Calculated properties

r2SCAN predicts that N migration by the interstitial mechanism in Ru2Al3 (I4/mmm) (at the highest saddle for diffusion within the (001) plane, N next to 3 Al and 1 Ru) has a q_Bader(N) of -2.11 e and a N Bader volume of 12.2 Å^3.
r²SCAN+rVV10 gives the reaction Mo(PhEt)2 → C16H19Mo* + H* (by C-H scission; Mo(PhEt)2 = bis(ethylbenzene)molybdenum) at a full inhibitor layer of ethanol (bound by EtOH → C2H5O* + ½ H2; 6.7 per nm²) on bare (110) face of tungsten (cell footprint 1.48 nm²) (remark: an unconfirmed saddle) a q_Bader of the reacting C atom at the transition state of -0.23 e and a q_Bader of the reacting H atom at the transition state of -0.18 e.
HSE06 on r²SCAN geometries predicts that an O atom (bonded to 2 In and 2 Zn; to 2 In, 1 Ga and 1 Zn without the defect; 3.96 Å from the defect) at interstitial H (charge -1; as H on metal; nearest metals Zn at 1.6 Å, Zn at 1.7 Å, Zn at 2.9 Å, Ga at 3.2 Å and In at 3.5 Å) in amorphous mixed oxide of indium, gallium and zinc in the atomic proportions 1:1:4 (remark: such values missed their lab check; a learned potential made the glass; usually not the lowest form at this charge; includes a lasting rearrangement of the glass) has an electric quadrupole coupling constant C_Q of the O-17 nucleus of 3.77 MHz.
optB88-vdW//rev-vdW-DF2 gives Al(acac)(CH3) adsorbed on Al-terminated θ-CuAl2(001) precovered with 10.9 O per nm² (1.46 nm² cell, acac: acetylacetonate) (remark: the same calculation in rev-vdW-DF2 missed its lab check on clean surfaces; the surface itself rearranges; the layer rearranges into a lower form than its reference; the layer has a lower arrangement that the search missed; may include a further rebuilding of the surface; it binds differently on the clean surface) an adsorption energy relative to that on the clean surface (positive = destabilized) of -0.04 eV.
r²SCAN+rVV10 predicts that the etch step XeF2(g) → F (on 1 Re) + XeF (on 3 Re) (XeF2 breaking its Xe-F bond) on Re(0001) at zero adsorbate coverage (simulation cell with a 1.05 nm² cross-section parallel to the surface) has a zero-point vibrational energy correction to the reaction energy, separated reactants to product of -0.01 eV.
r²SCAN+rVV10 gives bis(dimethylamino)dimethylsilane adsorbed on hydroxylated monoclinic ZrO2(-111) facet bearing 4.5 bridging OH groups per square nanometer (cell footprint 1.33 nm²) (remark: includes a rearrangement of the surface) an adsorption-induced dipole moment per cell, positive if its positive end points away from the surface of 0.47 e Å, a ZPE correction to E_ads of 0.13 eV and an entropy change on adsorption (harmonic approximation, 250 °C, 1 bar) of -247 J/(mol K).
PBEsol predicts that randomly placed Si atoms on Ru sites in Ru (P63/mmc) (3.1 per 100 lattice sites) has an RMS atomic displacement from lattice sites of 0.02 Å and a largest principal strain against the perfect crystal at equal volume (in any cell, uncertain by up to 2 points) of 0.2 %.
optB88-vdW//rev-vdW-DF2 gives the reaction Mo(N(CH3)2)* → Mo(CH3NCH2)* + H* on Si-terminated Mo5Si3(110) (remark: the same calculation in rev-vdW-DF2 missed its lab check; the barrier may be too low, as DFT didn't follow the whole path) an activation barrier relative to the adsorbed reactant of 0.87 eV.